Simulation summary

1. the reaction Ru(C6H6)(tmm)* → Ru(CH2C(CH)CH2)(C6H6)* + H* on Ru(0001) precovered with 10.1 O per nm², 1.59 nm² cell, tmm: trimethylenemethane: harmonic transition-state theory on rev-vdW-DF2 (remark: this method missed its lab check on clean surfaces' barriers; any barrier to entering the layer is left out; may be too fast, as any rise to the separated fragments isn't counted) log₁₀ of the reaction probability per gas-surface collision at 300 °C, without blocking by the layer -3.8
2. reaction Ir(acac)3* → Ir(acac)2* + acac* on Ir(111) precovered with 3.1 C₂H₅ per nm², 1.61 nm² cell, acac: acetylacetonate: harmonic transition-state theory on rev-vdW-DF2 (remark: this method missed its lab check on clean surfaces' barriers; any barrier to entering the layer is left out; DFT didn't follow the whole path; may be too fast, as any rise to the separated fragments isn't counted) log₁₀ of the reaction probability per gas-surface collision at 300 °C, without blocking by the layer -12.1
3. CH₃OH* dissociation to CH₂OH* + H* on O/Mo(110) with 8.0 O atoms/nm², slab area 1.12 × 10⁻¹⁴ cm² per cell: harmonic transition-state theory on rev-vdW-DF2 (remark: this method missed its lab check on clean surfaces' barriers; any barrier to entering the layer is left out) log₁₀ of the reaction probability per gas-surface collision at 300 °C, without blocking by the layer -5.6
4. reaction Rh(EtCp)(cod)* → Rh(cod)* + (EtCp)* on Rh(111) precovered with 10.2 H per nm², 1.57 nm² cell, cod: 1,5-cyclooctadiene: harmonic transition-state theory on RPBE//rev-vdW-DF2 (remark: the path may rise further; any barrier to entering the layer is left out; only an estimate, as no saddle converged; may be too fast, as any rise to the separated fragments isn't counted) log₁₀ of the reaction probability per gas-surface collision at 300 °C, without blocking by the layer -16.0